{"compound": "O-site vacancy in an amorphous InGaZnO₄ model cooled at 270 K/ps", "system": "mean over O sites bonded to 4 In", "method": "DFT-r2SCAN", "remark": "a learned potential made the glass; not checked against measurements", "energy referenced to the average over O sites, charge +2 [eV]": -0.54}
{"compound": "H_i in a-In-Ga-Zn-O (In:Ga:Zn = 1:3:2)", "system": "mean over O sites bonded to 1 In + 2 Ga + 1 Zn", "method": "DFT-r2SCAN", "remark": "a learned potential made the glass; not checked against measurements", "energy referenced to the average over O sites, charge +1 [eV]": 0.22}